Computed values

| crystal | case | method | remark | result |
|---|---|---|---|---|
| H/Ge(110) at a coverage of one H on every top-layer Ge atom | etch step (*Ge)(*GeH)2GeF + HF(g) → (*GeH)2GeF2 + *GeH (HF breaking the Ge-Ge back bond), 1.36 nm² surface cell | r2SCAN+rVV10 | its k-points omit Γ, so the gap may be too wide | vacuum-aligned HOMO level of the starting slab -5.18 eV; lowest unoccupied level of the slab relative to the vacuum level before reaction -3.05 eV |
| α-quartz SiO2(0001) with a surface F density of 9.7 nm⁻² | etch step (*O)SiF3 + ClF3(g) → *OClF2 + SiF4(g) (ClF3 breaking the last Si-O back bond; once the site has reacted with 1 HF), 1.44 nm² surface cell | r2SCAN+rVV10 | one edge is a state of the slab's back | vacuum-aligned HOMO level of the starting slab -9.24 eV; lowest unoccupied level of the slab relative to the vacuum level before reaction -2.68 eV; highest occupied energy level of the slab relative to vacuum after the reaction step and removal of any gaseous product -9.04 eV; slab LUMO energy vs. vacuum after reaction, with any gas-phase product removed -5.58 eV |
| a-Si3N4 surface model with 4.3 NH2 sites and 4.3 NH sites per nm² | etch step (*N)2(*NH)Si(NH2) + HF(g) + H2O(g) → (*N)2SiF(NH2)···*NH2 + H2O(g) (HF adding across the Si-N back bond (to *NH), with H2O as the proton's relay), Si site (starting bonds N 1.71, N 1.71, N 1.81, N 1.85 Å), cell area 1.16 nm² | r2SCAN+rVV10 | one patch of a glass that a learned potential made; one site of one small amorphous model; the surface is metastable, as it has a lower form | vacuum-aligned HOMO level of the starting slab -4.52 eV; lowest unoccupied level of the slab relative to the vacuum level before reaction -0.78 eV |
| Si0.5Ge0.5(100)-(2×1), with one F on each dimer atom | etch step (*Ge)(*Si)(*SiF)GeF + H(g) → (*Ge)(*Si)GeHF + *SiF• (H• breaking the Ge-Si dimer bond, from the Ge side), at a site with one Ge that starts bonded to F at 1.75, Si at 2.40, Si at 2.47 and Ge at 2.44 Å, whose 2.47 Å bond breaks, 1.22 nm² cell | r2SCAN+rVV10 | its k-points omit Γ, so the gap may be too wide; one random arrangement of the alloy | vacuum-aligned HOMO level of the starting slab -7.05 eV; lowest unoccupied level of the slab relative to the vacuum level before reaction -5.64 eV |
| α-Al2O3(0001) hydroxylated to 15.3 bridging OH/nm² | reaction O-H* + ZrBr4 → O-ZrBr3* + HBr (first ligand exchange), 1.37 nm² supercell | r2SCAN+rVV10 | - | vacuum-referenced highest occupied level of the unreacted slab -5.57 eV; slab LUMO energy relative to vacuum before the reaction step -0.60 eV; highest occupied level of the slab relative to the vacuum level after the reaction and removal of any gaseous product -7.24 eV; E_LUMO of the reacted slab vs. vacuum (any gas-phase product removed) -3.14 eV |
| CH3-functionalized silicon (111) with a single Si-CH3 bond at each outermost atom | etch step (*Si)3Si(CH3) + HCl(g) → (*Si)3SiCl + CH4(g) (HCl replacing CH3), 1.15 nm² surface cell | r2SCAN+rVV10 | its k-points omit Γ, so the gap may be too wide | vacuum-aligned HOMO level of the starting slab -4.10 eV; lowest unoccupied level of the slab relative to the vacuum level before reaction -2.71 eV; highest occupied energy level of the slab relative to vacuum after the reaction step and removal of any gaseous product -4.36 eV |